Simulation summary

Calculations on a Ge dangling bond (backed by two O and one Ge) near the interface of GeO2 on Ge(001) (model 2) (1.2 Å into the amorphous GeO2 from interface 1) with DFT-r2SCAN (remark: one site in one model; a metastable level in HSE06; the same calculation in HSE06 missed its lab check) yield a transition level above valence band of Ge (0/-1) of 0.14 eV.
With HISS, we obtain for oxygen vacancy near the Al2O3/Ge(001) interface (amorphous Al2O3 side, 1.4 Å from Ge/Al2O3 interface 1 at the upper Ge(001) face, site with 1 Al and 1 Ge as bonded neighbors) (remark: one site in one model; includes a wider rearrangement of the stack; not converged with the cell's size; a lower structure may be missing; the same calculation in HSE06 missed its lab check) a transition level above valence band of Ge (+2/0) of 0.19 eV.